DFT results

| formula | space group | system | theory | volume per atom [Å³/atom] |
|---|---|---|---|---|
| Ag4PtCu | C2/m | - | DFT-LDA | 15.1 |
| GaAlZn2Ag2Te6 | P1 | at 1.5 GPa | GGA-PBEsol | 28.4 |